- Sc3Rh2Al [P4/mmm], (101) surface, 12.3 Å film: MACE-MPA-0 (machine-learned potential) γ_surf 1.68 J/m²
- Hf4NbC2N3 [I4mm], (110) surface, 9.0 Å film: r2SCAN γ_surf 1.61 J/m²
- In4NP2As [Cm], (010) surface, 8.0 Å film: r²SCAN+rVV10 γ_surf 0.72 J/m²
- (010) BiAg5Te6 surface [No. 12], 12.4-Å-thick slab: HSE06 (remark: doubtful: it includes the strain energy of another functional's geometry) γ_surf 0.33 J/m²
- (10-11) Cu2MgSe2 surface [No. 166], 10.0-Å-thick slab: r2SCAN γ_surf 0.48 J/m²
- (100) SnCuAg surface [No. 139], 6.2-Å-thick slab: BEEF-vdW (remark: doubtful: it includes the strain energy of another functional's geometry) γ_surf 0.69 J/m²
- CoPt2Ni [R-3m], (11-20) surface, 12.0 Å film: HSE06 (remark: doubtful: it includes the strain energy of another functional's geometry) γ_surf 2.00 J/m²
- Rb2AgRhCl6 [Fm-3m], (110) surface, 10.5 Å film: vdW-DF (remark: doubtful: it includes the strain energy of another functional's geometry) γ_surf 0.38 J/m²
- (101) rutile-type WO2 surface, 9.4-Å-thick slab: HSE06 (remark: doubtful: it includes the strain energy of another functional's geometry) γ_surf 0.82 J/m²
- (110) ZrGeO4 surface [No. 141], 7.1-Å-thick slab: r2SCAN γ_surf 1.28 J/m²
- (10-10) In6N3PAs2 surface [No. 157], 11.5-Å-thick slab: PBEsol γ_surf 0.21 J/m²
- Cu2HfS2Se [C2/m], (100) surface, 9.2 Å film: PBEsol γ_surf 0.36 J/m²